formula; space group; functional; Ni 3d orbital occupancy per atom; centroid of the occupied Ni 3d PDOS (EF = 0) [eV]; Ir 5d orbital occupancy per atom; centroid of the occupied Ir 5d PDOS (EF = 0) [eV]
NiIr; No. 187; r2SCAN meta-GGA; 8.7; -2.32; 7.9; -3.72